DFT results

Q: What does harmonic transition-state theory on RPBE//rev-vdW-DF2 give for the reaction SiH3SiH2SiH2* → SiH2SiH2* + SiH3* on Si/Ti-terminated C54-TiSi2(131) (axes a < b < c) (remark: the path may not begin at the reactant's pose)?
A: The log10 of the reverse rate constant in s⁻¹ at 300 °C, per site at unit coverages is 2.8.

Q: What does HSE06 ΔSCF on r2SCAN geometries give for a Ga atom (neighbours O at 1.89, 1.90, 1.98 and 2.08 Å; H at 1.69 Å; nearest metal Ga at 3.09 Å; 1.69 Å from the defect) at an O vacancy holding two H (charge +2; as one H on metal and a hydroxyl; the missing O was bonded to 1 In and 2 Ga; nearest metals Ga at 1.9 Å, Ga at 2.1 Å, In at 2.3 Å, Zn at 2.9 Å and Zn at 3.1 Å) in amorphous InGaZnO₄ (remark: not checked against measurements; a learned potential made the glass; includes a lasting rearrangement of the glass; without the cell's charged background, about 0.2 eV higher per unit of positive charge)?
A: The Ga 2p core-level shift (CLS) from the mean Ga binding energy in the pristine film is 0.38 eV.

Q: What does r2SCAN+rVV10//rev-vdW-DF2 give for atomic I on the Si-terminated WSi₂(112) surface (tetragonal phase) (remark: the same calculation in rev-vdW-DF2 missed its lab check)?
A: The surface binding energy of the adsorbate, Eb (negative if bound) is -2.84 eV and the energy of formation from HI(g) and H₂(g) is -1.75 eV.

Task: estimate the LAK on r2SCAN geometries result for a Zn atom (neighbours O at 1.87, 1.92 and 1.95 Å; nearest metal Zn at 2.86 Å; 2.2 Å from the defect) at an O vacancy (charge +1; the missing O was bonded to 1 Ga and 3 Zn; nearest metals Zn at 1.7 Å, Zn at 1.9 Å, Zn at 2.2 Å, Zn at 2.9 Å and Ga at 2.9 Å) in amorphous mixed oxide of indium, gallium and zinc in the atomic proportions 1:3:6 (remark: a learned potential made the glass; this form is never the stable one in HSE06).
Answer: site-projected s spin magnetisation (PAW sphere) 0.018 electrons, np↑ − np↓ within the atomic PAW sphere 0.034 electrons and on-site d spin population (PAW sphere) 0.016 electrons

Task: estimate the r2SCAN+rVV10 result for the reaction MoOF4 → MoOF3* + F* at a full inhibitor layer of acetylacetone (enol) (bound by Hacac → C5H7O2* + ½ H2; 3.4 per nm²), less one molecule per cell, on TiN (100), bare (1.78 nm² surface unit cell) (remark: not checked against measurements).
Answer: transition-state energy relative to the adsorbed state 0.09 eV

Task: estimate the CCSD(T)//ωB97X-D3(BJ) result for the gas-phase dissociative ionization e⁻ + SeCl(NMe2) → SeCl⁺ + NMe2 + 2 e⁻ (remark: not checked against measurements).
Answer: reaction threshold energy from thermochemistry at 0 K 11.73 eV

Q: What does r2SCAN give for an O vacancy with 2 neighboring O replaced by 2 N, near the a-HfO₂/a-In₃GaZn₂O₈ interface (within non-crystalline In₃GaZn₂O₈, 0.5 Å from interface no. 1) (remark: one site in one model; shallow levels aren't counted; the defect moves or rebonds away from this site; a nearby site is lower; a lower state of another sort isn't counted; includes a wider rearrangement of the stack)?
A: The stable charge state at the a-In₃GaZn₂O₈ VBM is 4 e and the stable charge state at the CBM of amorphous In₃GaZn₂O₈ is 0.00 e.

Task: estimate the binary-encounter-Bethe (BEB) theory on Hartree-Fock orbitals with an ωB97M-V threshold result for gaseous TaO(OMe)3 (name: trimethoxooxotantalum) (remark: not checked against measurements; Hartree-Fock's electronic state may differ from DFT's).
Answer: maximum total electron-impact ionization cross section 17.4 Å² and E(σ_max) for electron-impact ionization 88 eV

Q: What does r2SCAN-D4//ωB97X-D3(BJ) give for the product complex of the gas-phase silylation Sc(MeCp)3 + SiH4 → Sc(MeCp)2(SiH3) + MeCpH (singlet; MeCpH: 1-methylcyclopentadiene) (remark: not checked against measurements)?
A: The enthalpy relative to the separated reactants at 298 K is 48.4 kJ mol⁻¹.

Task: estimate the TASK result for a stack of nitrided SiO2 on the polar faces of 4H-SiC (interface 1, the Si face, (0001), of 4H-SiC against nitrided SiO2) (remark: one small model of the interface; the same calculation in HSE06 missed its lab check).
Answer: valence band offset (VBM of 4H-SiC less that of amorphous SiO2) 2.40 eV and conduction band offset (CBM of amorphous SiO2 less that of 4H-SiC) 3.14 eV

Q: What does RPBE ΔSCF on r2SCAN+rVV10 geometries give for an N atom (in C2H6N; bonded to 2 C, and to Ir of the surface) of reacted Sn(NMe2)4 (split into C6H18N3Sn (on Ir) and C2H6N (on Ir)) on bare Ir(111) (coverage 0.98 per nm²) (remark: its lab check passed, but had no case like this; other products may be lower)?
A: The Fermi-referenced N 1s XPS binding energy calibrated to a single measured peak is 397.52 eV.

Q: What does HSE06 on r2SCAN geometries give for an O atom (bonded to 2 Ga and 2 Zn; 3.08 Å from the defect) at an O vacancy holding one H (charge +1; as H on metal; the missing O was bonded to 3 Ga; nearest metals Ga at 1.9 Å, Ga at 2.4 Å, Ga at 2.6 Å, Ga at 3.0 Å and Zn at 3.3 Å) in amorphous Ga-Zn oxide (Ga:Zn = 2:1) (remark: such values missed their lab check; a learned potential made the glass; includes a lasting rearrangement of the glass)?
A: The ¹⁷O quadrupolar coupling constant C_Q is -3.40 MHz.

Task: estimate the ωB97M-V/SMD//B3LYP-D4 result for the aqueous oxidation of the Si-Si bond of SiH(GeH3)(SiH3)-SiH3 (a cluster model of SiGe) by H2O2 (3 further explicit waters, etchant at 1 mol/L, multistep oxidation) (remark: this method missed its lab check).
Answer: gas-phase electronic contribution to the activation free energy at 25 °C 65.2 kJ mol⁻¹, continuum solvation contribution to the Gibbs energy of activation at 25 °C 10.1 kJ mol⁻¹, ΔZPE‡ at 25 °C 0.8 kJ mol⁻¹, thermal enthalpy contribution to ΔG‡ at 25 °C -4.2 kJ mol⁻¹ and entropic contribution (−TΔS‡) to the Gibbs free energy of activation at 25 °C 62.2 kJ mol⁻¹

Q: What does HSE06 on r2SCAN geometries give for an In atom (neighbours O at 2.05, 2.11, 2.15, 2.19 and 2.20 Å; nearest metal Ga at 2.81 Å; 2.18 Å from the defect) at an O vacancy (charge +1; the missing O was bonded to 1 In and 2 Ga; nearest metals Ga at 1.7 Å, In at 2.2 Å, Ga at 2.7 Å, In at 3.4 Å and Ga at 3.4 Å) in amorphous In-Ga-Zn oxide (In:Ga:Zn = 1:4:1) (remark: not checked against measurements; a learned potential made the glass; this method's Ga and In couplings were 30 to 70% too small in two measured radicals; the isotropic part lacks core polarization; this form is never the stable one in HSE06)?
A: The isotropic part of the ¹¹⁵In hyperfine tensor is 685 MHz, the smallest-magnitude principal value of the ¹¹⁵In hyperfine tensor is 657 MHz, the ¹¹⁵In hyperfine coupling tensor principal component (intermediate in magnitude) is 661 MHz and the A_max(¹¹⁵In) (hyperfine principal value of largest magnitude) is 737 MHz.

Task: estimate the r2SCAN+rVV10 result for H₂O on θ-TaN(0001), clean Ta-terminated slab (coverage 1.12 per nm², reacted: split into O (on Ta) and 2 × H (on Ta), 2 O-H bonds opened) (remark: this method missed its lab check; the surface is metastable, as it has a lower form; other products may be lower).
Answer: reactive chemisorption energy, gas-phase reference (negative = exothermic) -5.94 eV

Task: estimate the HSE06 result for Zr on Hf's site in HfO2 (Pca21) (in its lowest form at each charge) (remark: the supercell may bias an open shell's anisotropy; not checked against measurements).
Answer: lowest principal elastic dipole moment at charge -1 and EF = Ev (positive sign: defect expands the lattice) 1.3 eV, median eigenvalue of Pij for q = -1 and EF = Ev (positive = lattice expansion) 5.4 eV and largest principal value of the elastic dipole tensor in charge state -1 with the Fermi level at the VBM (positive for lattice expansion) 7.7 eV

Q: What does ωB97M-V/SMD//B3LYP-D4 with no outer waters give for the [GeF₅(OH)]²⁻ anion in water (singlet state, octahedral geometry)?
A: The Ge partial atomic charge (IAO) is 1.84 e, the average intrinsic atomic orbital (IAO) charge per F ligand is -0.66 e, the partial charge on the hydroxide ligand from intrinsic atomic orbital analysis is -0.56 e and the IAO partial charge of the most positively charged hydrogen atom is 0.386 e.

Task: estimate the ωB97X-D3(BJ) result for gaseous LaCl3(OMe2)⁻ (doublet, anion of: trichloro(dimethyl ether)lanthanum).
Answer: ZPE correction 2.298 eV

Task: estimate the r2SCAN result for an In atom (neighbours O at 2.04, 2.11, 2.12, 2.15 and 2.26 Å; nearest metal Ga at 2.93 Å; 4.78 Å from the defect) at an O vacancy (charge +1; the missing O was bonded to 2 In and 1 Zn; nearest metals In at 2.1 Å, In at 2.3 Å, Zn at 2.3 Å, In at 3.0 Å and In at 3.2 Å) in amorphous mixed oxide of indium, gallium and zinc in the atomic proportions 2:1:3 (remark: a learned potential made the glass; this form is never the stable one in HSE06).
Answer: site-projected s spin magnetisation (PAW sphere) 0.004 electrons, np↑ − np↓ within the atomic PAW sphere 0.003 electrons and on-site d spin population (PAW sphere) 0.001 electrons

Task: estimate the harmonic transition-state theory on RPBE//rev-vdW-DF2 result for the surface reaction CO₂* → CO* + O* on the Ni-terminated δ-Ni₂Si(100) surface (axes b < a < c) (remark: the reactant is unbound in this method, so this means little).
Answer: log10 kf(200 °C) in s⁻¹ 6.9, log10 kf(300 °C) in s⁻¹ 8.0 and log10 kf(400 °C) in s⁻¹ 8.7

Task: estimate the ωB97M-V//ωB97X-D3(BJ) result for the reaction PtOBr₂(g) + e⁻ → PtBr₂⁺(g) + O⁻(g) + e⁻ (remark: not checked against measurements; a ground state's spin is unsure).
Answer: reaction threshold energy from thermochemistry at 0 K 11.02 eV

Q: What does r2SCAN give for polar orthorhombic (Pca21) Hf0.5Zr0.5O2 with Al on 12.5% of the cation sites, Si on 6.25% of the cation sites and compensating vacancies on 3.12% of the O sites (stress-free, one quasi-random Hf13Zr13Al4Si2O62 cell, single domain, axis 1 the long one and 3 along the polarization as counted from fluorite) (remark: not checked against measurements; the polar phase is strongly distorted; functionals disagree widely)?
A: The film piezoelectric modulus d33,f under substrate clamping, along c is -3.69 pm/V.

Q: What does PBEsol give for wurtzite-type GaN containing O at 6.25% of anion sites and charge-balancing cation vacancies at 2.08% of cation sites (variable-cell relaxation to zero stress, Ga₄₇N₄₅O₃ supercell, single-domain state) (remark: not checked against measurements)?
A: The e33 piezoelectric coefficient is 0.72 C/m², the e31 piezoelectric coefficient is -0.46 C/m², the e15 piezoelectric coefficient is -0.30 C/m² and the effective piezoelectric stress coefficient e31,f of a clamped film is -0.64 C/m².

Task: estimate the RPBE ΔSCF on r2SCAN+rVV10 geometries result for a C atom (bonded to 3 H and Si; one of 3 alike) of intact adsorbed SiMe3(OH) on bare CoSi2(111), ending in a Si-Co-Si trilayer (coverage 0.91 per nm²) (remark: not checked against measurements; the hole is probably overscreened in this small cell).
Answer: core-level C 1s binding-energy shift (relative to C bonded to 3 H and Si in gaseous SiMe3(OH), after adding the adsorbate-free surface's work function) -0.10 eV